PET-MAD (a learned potential, unrelaxed) predicts that C for Ge in plane 4 (site 3, with 2 Ge and 2 Si as neighbours) at a contact of amorphous Ti0.50(Si,Ge)0.50 on Si0.5Ge0.5, sample 22 has a bulk-to-site segregation energy of 0.159 eV. r2SCAN predicts that the Σ5(310) Ir GB interstitially co-doped with B at position 1 and C at position 2 has a per-defect segregation energy of -1.73 eV, a grain-boundary energy γGB of -0.669 J/m², a grain boundary excess volume of 0.704 Å and a specific resistance of 0.8262 fΩ m². the mean of r2SCAN and BEEF-vdW predicts that the +2%-strained Al(1 ML)/Re(0001) surface with adsorbed oxygen has an O adatom adsorption energy (1/4 ML) of -4.64 eV, a differential adsorption energy of oxygen on going from 1/4 to 1/2 monolayer of -4.32 eV, an oxygen adsorption energy for the coverage step from 1/2 to 1 ML of -4.87 eV, a wavenumber of the perpendicular mode of adsorbed O at 1/4 ML of 474 cm⁻¹ and an energy change ΔE for reversing the order of the top two layers beneath an oxygen adlayer of 1.2 eV atom⁻¹. PET-MAD (a learned potential, unrelaxed) predicts that P for Si in plane 1 (site 3, with 2 Ti, 2 Ge and 2 Si as neighbours) at a contact of amorphous Ti0.33(Si,Ge)0.67 on Si0.5Ge0.5, sample 4 has a bulk-to-site segregation energy of -0.0167 eV. LDA (SIESTA, on a learned potential's structure, single-ζ) gives the Rh Σ5(210) grain boundary co-doped with one H atom in void 2 and one Cl atom in place of Rh at the roomy site a specific resistance of 0.8429 fΩ m². PET-MAD (a learned potential) predicts that O/Co(0001) after exposure to 3 L of O2 at 300 K has a chemisorption energy of the last oxygen atoms added of -3.26 eV and an integral adsorption energy per O atom of -3.78 eV. HSE06+SOC gives Se_Si at the a-Ti0.50(Si,Ge)0.50/Si0.5Ge0.5 contact (sample 2, plane 1, site 1, neighbors: 3 Ti, 2 Ge, 1 Si) a bulk-to-site segregation energy of -2.43 eV and an electron Schottky barrier shift ΔφBn of 0.210 eV. MP2 (PySCF) gives the insertion of B(OH) into H3C-GeH3 an insertion activation energy ΔE‡ of 138.61 kJ mol⁻¹, a ΔrE of -243.33 kJ mol⁻¹ and a singlet-triplet energy difference of the attacking reactant of 270.87 kJ mol⁻¹. r2SCAN (our DFT code, on VASP's structure) gives Si-site aluminum within amorphous Ti0.50(Si,Ge)0.50 contacting Si0.5Ge0.5 (site 11 of wide sample 3, neighbouring atoms: 7 Ti, 3 Si) a bulk-to-site segregation energy of -0.888 eV and an electron Schottky barrier shift ΔφBn of 0.0222 eV. r2SCAN (VASP, relaxed) predicts that the In-on-Si substitution with 6 Ti and 2 Si neighbours in the film of the a-Ti0.50Si0.50-on-Si contact (site 4, sample 15) has a bulk-to-site segregation energy of -1.53 eV, an electron Schottky barrier shift ΔφBn of -0.163 eV and a ΔV on dopant incorporation of 5.81 Å^3. PET-MAD (a learned potential) predicts that O2 on 3/4 ML O/W(110) has an E_act (O2 diss.) of 0.00 eV and a reaction energy for dissociative O2 adsorption of -8.76 eV. r2SCAN (VASP, relaxed, force limit: 0.01) predicts that S for Ge in the film (site 8, with 9 Ti as neighbours) at a contact of amorphous Ti0.62(Si,Ge)0.38 on Si0.5Ge0.5, sample 3 has a bulk-to-site segregation energy of -2.96 eV, an electron Schottky barrier shift ΔφBn of -0.0218 eV and a ΔV on dopant incorporation of -2.79 Å^3. PET-MAD (a learned potential, unrelaxed) predicts that the arsenic impurity occupying silicon site 1 in plane 2, surrounded by 4 Si, at an amorphous Ti0.33Si0.67 contact on silicon (sample 3) has a bulk-to-site segregation energy of -0.142 eV. OrbMol (a learned potential, on PBE0 structures) gives the SiCl(NH2) insertion step at the H3Si–NH2 bond a precursor complex binding energy of 29.70 kJ mol⁻¹, an insertion activation energy ΔE‡ of 38.76 kJ mol⁻¹ and a ΔrE of -130.37 kJ mol⁻¹. r2SCAN gives Se in a void on the film side of the a-Ti0.50Si0.50/Si interface (wide sample 2, site 2, coordinated by 3 Ti and 7 Si) a ΔV on dopant incorporation of 27.7 Å^3, a residual energy after dopant removal of 0.00020 eV and an absolute residual volume change after dopant removal of 0.48 Å^3. r2SCAN (CP2K, on a learned potential's structure, mesh ang: 28, transmission mesh ang: 130) predicts that the Ru (10-12) GB with interstitial C (site 2, 2× supercell) has a specific resistance of 0.5361 fΩ m². the mean of r2SCAN and BEEF-vdW predicts that the -0.6%-strained Al(1 ML)/V(110) surface with adsorbed oxygen has an O adatom adsorption energy (1/4 ML) of -4.10 eV, a differential adsorption energy of oxygen on going from 1/4 to 1/2 monolayer of -4.03 eV, an oxygen adsorption energy for the coverage step from 1/2 to 1 ML of -4.45 eV, a ΔWF at 1/4 ML coverage of 0.44 eV, a wavenumber of the perpendicular mode of adsorbed O at 1/4 ML of 439 cm⁻¹ and an energy change ΔE for reversing the order of the top two layers beneath an oxygen adlayer of 0.20 eV atom⁻¹. a tunnelling model on r2SCAN (VASP, relaxed) gives S replacing Si in atomic plane 1 of the interface between amorphous Ti0.50Si0.50 and Si (site 5, coordinated to 6 Ti and 2 Si, wide sample 8) a log base 10 of the area-specific contact resistance in Ω cm² of -9.12. MP2 (Psi4) predicts that the insertion of AlCl into H3Sn-Cl has a precursor complex binding energy of 21.40 kJ mol⁻¹, an insertion activation energy ΔE‡ of 20.15 kJ mol⁻¹ and a ΔrE of -182.62 kJ mol⁻¹. LDA (VASP, on a learned potential's structure) predicts that the Mo Σ5(310) GB with interstitial C (site 1) and substitutional C (compressed site) has a per-defect segregation energy of -1.79 eV and a grain-boundary energy γGB of -1.97 J/m². PET-MAD (a learned potential) gives Si hopping along Si³⁺-O-Si⁴⁺ at a Si(110)/SiO2 interface, model D (across 3: Si-O-Si 125°) at +2.0% strain a site energy difference (final site minus initial site) of 0.536 eV and an activation energy for migration of 1.35 eV. PET-MAD (a learned potential) gives B hopping along Ge(for Si²⁺)-N(for O)-Si²⁺ at a Si(001)/SiO2 interface, model A (across 14: Si-O-Si 142°) at +7.0% strain a site energy difference (final site minus initial site) of 0.548 eV and an activation energy for migration of 2.22 eV. r2SCAN (VASP, relaxed, k points: 6) predicts that B for Si in plane 4 (site 1, with 2 Ge and 2 Si as neighbours) at a contact of amorphous Ti0.50(Si,Ge)0.50 on Si0.5Ge0.5, sample 14 has a bulk-to-site segregation energy of -0.301 eV, an electron Schottky barrier shift ΔφBn of 0.644 eV and a ΔV on dopant incorporation of -11.2 Å^3. r2SCAN (CP2K, on a learned potential's structure) gives boron diffusing via Si⁰–Si³⁺–O at the +1.0%-strained SiO2/Si(110) interface with net charge +1 (model A, entry 1: Si–Si bond length 2.33 Å, Si–O–Si bond angle 125°) a site energy difference (final site minus initial site) of -0.978 eV and an activation energy for migration of 0.88 eV. PET-MAD (a learned potential) predicts that C diffusing along the O-Si(IV)-O linkage in vitreous SiO2 (model A, around site 5, Si-O-Si bridging angles 119° and 156°) has an E_form vs. the atom in crystalline Si of 3.95 eV and a site energy difference (final site minus initial site) of 0.469 eV. r2SCAN (VASP, relaxed, force limit: 0.01) gives Ga for Ge in plane 5 (site 5, with 3 Ge and 1 Si as neighbours) at a contact of amorphous Ti0.50(Si,Ge)0.50 on Si0.5Ge0.5, wide sample 3 a bulk-to-site segregation energy of -0.237 eV, an electron Schottky barrier shift ΔφBn of 0.337 eV and a ΔV on dopant incorporation of -1.10 Å^3. r2SCAN (our DFT code) gives oxygen on a monolayer of Re on Cu on Pd(111) at -2% strain an O adatom adsorption energy (1/4 ML) of -3.47 eV, a differential adsorption energy of oxygen on going from 1/4 to 1/2 monolayer of -3.65 eV, an oxygen adsorption energy for the coverage step from 1/2 to 1 ML of -3.28 eV and a wavenumber of the perpendicular mode of adsorbed O at 1/4 ML of 553 cm⁻¹. r2SCAN gives substitutional As on Si site 1 (1 Ge and 3 Si neighbors) in layer 5 of the a-Ti0.50(Si,Ge)0.50/Si0.5Ge0.5 interface (sample 4) a ΔV on dopant incorporation of 5.77 Å^3, a residual energy after dopant removal of 0.00077 eV and an absolute residual volume change after dopant removal of 1.6 Å^3. PET-MAD (a learned potential) predicts that the As jump along the O-Si⁴⁺-O unit around site 25 (Si-O-Si bond angles of 146° and 135°) at the Si(001)-SiO2 interface with roughness has an E_form vs. the atom in crystalline Si of 4.70 eV and a site energy difference (final site minus initial site) of -0.836 eV. r2SCAN (VASP) predicts that oxygen on a monolayer of Co on Cu(111) at +6% strain has an O adatom adsorption energy (1/4 ML) of -3.67 eV, a differential adsorption energy of oxygen on going from 1/4 to 1/2 monolayer of -2.35 eV, a ΔWF at 1/4 ML coverage of -0.15 eV and a wavenumber of the perpendicular mode of adsorbed O at 1/4 ML of 419 cm⁻¹. r2SCAN gives a Σ5(310) grain boundary in Mo with S for its roomy atom, in a 2-fold cell a per-defect segregation energy of -1.85 eV, a grain-boundary energy γGB of 0.891 J/m², a grain boundary excess volume of 0.673 Å and a specific resistance of 0.9738 fΩ m². kinetic Monte Carlo on the mean of r2SCAN and BEEF-vdW predicts that O adsorbed on monolayer Pt on Ir(111) after exposure to 1000 L of O2 at 350 K has an atomic oxygen coverage Θ of 0.00 ML.